WTiC2 (space group Pmm2, orthorhombic), neutral vacant tungsten site, 32-atom cell, from the pure elements / r2SCAN meta-GGA / E_form: 4.20 eV
MnNi2Al4 (space group R-3m, rhombohedral), neutral vacant manganese site, 28-atom cell / HISS / density of states N(E) averaged over approximately EF ± 0.4 eV: 0.225 states/eV per atom / near-EF spin polarization: 16.00 % / total spin magnetic moment of the cell: 9.904 μB / largest atomic spin magnetic moment: 3.889 μB
Hf3Zr2S6Se4 (space group P3m1, trigonal), neutral vacant sulfur site (site 2 of 6), 45-atom cell / r²SCAN+D3(BJ) / average outward displacement of the defect's nearest neighbors: 0.311 Å / largest atomic shift in the host crystal: 0.328 Å
V5Al2(001) surface (space group C2/m, monoclinic), 19.9 Å film / r²SCAN-L / computed energy band gap: 0.00 eV
EuPdGe3(100) surface (space group I4mm, tetragonal), 8.9 Å film / DFT (PBEsol) / density of states N(E) averaged over approximately EF ± 0.2 eV: 1.041 states/eV per atom / largest atomic spin magnetic moment: 6.779 μB
ZnSnSb2 (space group I-42d), Pd substituting for Zn, 1 in 10 / r²SCAN+rVV10 (remark: doubtful: it includes the strain energy of another functional's geometry) / substitution energy: 0.38 eV
MgY2Ni9 (space group R3m, rhombohedral) / SevenNet-0 (machine-learned potential) / formation energy: -0.37 eV per atom
Tl3In2I5 (space group C2/m), (110) surface, 9.2 Å film / HSE06 hybrid DFT / surface energy γ: 0.11 J m-2
La4RuIr (space group Cmmm) / DFT-LDA / density of states N(E) averaged over approximately EF ± 0.2 eV: 0.680 states/eV per atom
MgAuCu2 (space group P4/mmm), neutral Cu vacancy, 32-atom cell, from the pure elements / r²SCAN+SOC (remark: doubtful: it includes the strain energy of another functional's geometry) / E_form: 0.49 eV
Mg2HgSe3 (space group Cc, monoclinic), silver dopant on a mercury site, 1 in 6 / r2SCAN meta-GGA / substitution energy: 1.23 eV
Ti2Pd3Ag(110) surface (space group P4/mmm, tetragonal), 8.0 Å film / DFT (PBEsol) / density of states N(E) averaged over approximately EF ± 0.2 eV: 1.263 states/eV per atom
La6AgGa (space group I4/mmm, tetragonal) / PET-OMat-S (machine-learned potential) / formation energy: -0.20 eV per atom
MgMnNi2N (space group P4/mmm) / SevenNet-0 (machine-learned potential) / K0: 139 GPa
CaNiO3 (space group R-3c, rhombohedral) / BEEF-vdW (remark: doubtful: it includes the strain energy of another functional's geometry) / formation energy: -1.59 eV per atom
TaWGe (space group P31m), Zr substituting for Ta, 1 in 9 / HSE06 hybrid DFT / density of states N(E) averaged over approximately EF ± 0.4 eV: 0.326 states/eV per atom